Within DFT (r2SCAN), RhAuAl$_2$ (space group Amm2, No. 38) is found to have a plasma frequency of 5.48 eV, a Fermi velocity v$_F$ (rms) of 7.23 ×10⁵ m/s, an electrical resistivity times electron MFP of 12.9 ×10⁻¹⁶ Ω m², a minimum plasma frequency of 5.26 eV, a largest principal plasma frequency of 5.72 eV and a product of resistivity and electron mean free path along the most favourable axis of 11.9 ×10⁻¹⁶ Ω m².
Within DFT (r2SCAN), Ba$_3$Ag$_2$Au (space group Cmmm, No. 65) is found to have a mean imaginary dielectric constant ε₂ due to interband transitions at wavelengths of 800 to 2500 nm of 4.2.
Within DFT (r2SCAN), CaPd$_6$Zn$_5$ (space group Cmmm, No. 65) is found to have an imaginary part of the interband dielectric function at 0.5 eV of 59, an imaginary part of the interband dielectric function at 0.75 eV of 45, an imaginary part of the interband dielectric function at 1 eV of 28, an imaginary part of the interband dielectric function at 1.25 eV of 20, an imaginary part of the interband dielectric function at 1.5 eV of 17 and an imaginary part of the interband dielectric function at 2 eV of 11.
Within r2SCAN+U, Sr3VSi2O8 (space group P-3m1) is found to have a bulk-to-shear modulus ratio of 1.68, a longitudinal sound velocity of 6.58 km s⁻¹, a shear wave velocity of 3.79 km s⁻¹, a v$_m$ of 4.21 km s⁻¹, a characteristic Debye temperature Θ of 533 K and a minimum lattice thermal conductivity κ$_{min}$ of 1.4 W/mK.